Within PET-OMat-S (machine-learned potential), GaSbO4 (space group Pnc2) (remark: without LO-TO splitting) is found to have a highest optical phonon frequency at Γ of 731 cm-1.